DFT results

[r²SCAN+rVV10] Ge(111) surface with each topmost Ge atom bonded to one H atom, etch step (*Ge)GeH3 + HF(g) → *GeH + GeH3F(g) (HF breaking the last Ge-Ge back bond), cell area 1.25 nm²: Ge-F distance at the transition state (a bond that the reaction forms) = 2.08 Å, Ge-H distance at the transition state (a bond that the reaction forms) = 1.93 Å, fluorine–hydrogen separation in the transition state for the bond that breaks = 1.08 angstrom, TS bond distance of the Ge–Ge bond cleaved in the reaction = 2.99 angstrom, transition-state imaginary frequency ν‡ (lower limit) = 513 cm⁻¹